DFT results

1. cubic BAs, As-site Si complexed with H in an interstitial position (Si_As–H_i), Cs-symmetric defect, net charge 0: r²SCAN H-B bond distance at the defect in the 64-site cell with one k-point 1.215 Å, Si-H bond distance at the defect in the 64-site cell with one k-point 1.579 Å, total spin magnetic moment 0 Bohr magnetons